Simulation summary

formula, symmetry, system, method, result
Mn2P, I4/mcm, +1.2% shear strain between [001] and [110], DFT-HSE06, density of states within about 0.2 eV of the Fermi energy 0.559 states/eV per atom; energy relative to the unstrained structure -3.183 meV per atom; τ_shear 1.412 GPa
GeSi6C, R3m, at 15 GPa, GFN1-xTB (tight binding), density of states within about 0.2 eV of the Fermi energy 0.081 states/eV per atom
Ti3Ni, P4/mmm, on the lattice of Zr3Ni, rev-vdW-DF2, density of states within about 0.2 eV of the Fermi energy 1.717 states/eV per atom; average electron speed at the Fermi level 1.661 10⁵ m/s
rhombohedral TiMoC, "R-3m, No. 166", -, SG4, density of states within about 0.2 eV of the Fermi energy 0.841 states/eV per atom
L12 Pt₃Pd, -, -, optB86b-vdW, density of states within about 0.2 eV of the Fermi energy 1.865 states/eV per atom
orthorhombic TaPt₂, "Immm, No. 71", -, DFT-r2SCAN, density of states within about 0.2 eV of the Fermi energy 0.493 states/eV per atom; average electron speed at the Fermi level 6.414 10⁵ m/s
tetragonal HfAs, "P4/nmm, No. 129", -, DFT-PBEsol, "density of states within about 0.2 eV of the Fermi energy 0.436 states/eV per atom; average electron speed at the Fermi level 6.377 10⁵ m/s; direction-averaged Drude plasma frequency 5.252 eV; in-plane Drude plasma frequency 5.937 eV; bare c-axis plasma frequency ωp,c 3.499 eV; direction-averaged resistivity scaling figure of merit (ρ0λ) 12.41 10⁻¹⁶ Ω m²"
orthorhombic InB₃PSb₃, "Pmm2, No. 25", -, DFT (LDA), density of states within about 0.2 eV of the Fermi energy 0.259 states/eV per atom
tetragonal Mg₂ScPd₃, "P4/mmm, No. 123", "under uniaxial strain of +3% in the [110] direction, other dimensions fixed", TM, density of states within about 0.2 eV of the Fermi energy 0.485 states/eV per atom
trigonal Sc₃HfSn₂N₂, "P3m1, No. 156", -, DFT-PBEsol, density of states within about 0.2 eV of the Fermi energy 0.354 states/eV per atom; polycrystalline shear modulus in the Voigt-Reuss-Hill approximation 82.97 GPa; E_Hill 204.5 GPa; elastic tensor component C11 238.0 GPa; elastic tensor component C12 68.69 GPa; elastic tensor component C13 73.27 GPa
cubic Ca₄Ni, "Pm-3m, No. 221", -, SCAN+rVV10, density of states within about 0.2 eV of the Fermi energy 0.669 states/eV per atom
CaAu2AgZn2, P-3m1, -, DFT-r2SCAN, density of states within about 0.2 eV of the Fermi energy 0.345 states/eV per atom
orthorhombic CaYSn₂, "Amm2, No. 38", -, WC, density of states within about 0.2 eV of the Fermi energy 0.640 states/eV per atom; average electron speed at the Fermi level 3.798 10⁵ m/s
rhombohedral In₃C₂, "R-3m, No. 166", -, WC, density of states within about 0.2 eV of the Fermi energy 0.476 states/eV per atom
cubic Tl₄SbBi₃, "P-43m, No. 215", in the In₄SbBi₃ lattice, rSCAN, density of states within about 0.2 eV of the Fermi energy 0.136 states/eV per atom
tetragonal Sr₂CuO₂F₂, "I4/mmm, No. 139", -, vdW-DF2, density of states within about 0.2 eV of the Fermi energy 0.111 states/eV per atom